First-principles data

r2SCAN+rVV10 gives PdPtGe$_2$Se$_2$ (#4) a highest Γ-point phonon frequency including LO–TO splitting of 253 cm-1.